crystal & space group & case & theory & remark & result & experimental value \\
\hline
tetragonal PdPtSi & I-4m2 & - & PW91 & - & density of electronic states g(E) within roughly 0.2 eV on either side of the Fermi level 0.436 states/eV per atom; ⟨vF⟩ 6.972 10⁵ m/s & - \\
chalcopyrite copper indium selenide & I-42d & Cu_{In} (q = 0), relative to the pure elements, supercell of 32 atoms & PBE+D3 & doubtful: it includes the strain energy of another functional's geometry & defect formation energy 1.05 eV & - \\
zinc-blende SiGe & F-43m & (110) surface, 7.9 Å film, hydrogen-capped & DFT-PBE & - & ionization potential (IP) 4.62 eV & - \\
GeSb2Se4 & - & As_{Se} (next to 3 Ge) in a sheet, 1/16 substitution & DFT-PBEsol & - & energy of substitution 1.13 eV & - \\
cubic CoFe2O4 (cobalt ferrite) & Fd-3m & - & DFT-PBEsol & - & crystal density 6.049 g/cm3; mean nearest-neighbor separation 1.896 Å; cell length a 8.017 Å; mean separation ⟨d⟩ between cobalt and its 4 closest neighbors 1.885 Å & density 5300 kg/m³ (literature input to plate model), a = 8.367 Å (spinel) \\
chalcopyrite magnesium silicon nitride & - & V_{Mg} (q = 0), 32-atom supercell & DFT-r2SCAN & - & total spin moment ms of the cell 2 μB; highest spin moment of any atom 0.339 μB & - \\
rhombohedral C3NTi2Zr2 & R3m & - & PET-OMat-S (machine-learned potential) & - & formation enthalpy -1.10 eV per atom & - \\
hexagonal NbSe2 (niobium(IV) selenide) & P63/mmc & atomically thin sheet, 2-layer stack & PBE+D3(BJ) & - & mean nearest-neighbor separation 2.596 Å; vertical height h between the lowest and highest atoms 9.471 Å; average spacing between adjacent layers 6.097 Å & - \\